Calculations on a (110)-oriented surface of tetragonal MgAs$_{2}$ (magnesium arsenide) (space group I4$_{1}$22, tetragonal) with r2SCAN+rVV10 yield a surface formation energy of 0.7 J m⁻².